When an O atom (neighbours Ga at 1.99 Å (which has 5 O), Ga at 2.00 Å (5 O), In at 2.22 Å (5 O), In at 2.27 Å (6 O)) in low-density non-crystalline InGaZnO₄ (mass density 4.75 g/cm³) (defect-free, melt-quenched sample 5, broadened by 1 eV, energy scale aligned to the experimental peak of ZnO) is calculated with r2SCAN with half a core hole (remark: such values missed their lab check; a learned potential made the glass), the X-ray absorption onset E_onset at the O K edge (0.25 Mb criterion) is 531.72 eV, the intensity-weighted mean energy of the O K-edge absorption (528–548 eV) is 538.94 eV, the X-ray absorption peak energy Ep (O K edge, 1st of 3 peaks) is 534.8 eV, the energy position of oxygen K-edge XANES peak 2 of 3 is 537.7 eV and the E_peak (O K-edge absorption, peak 3 of 3) is 539.7 eV.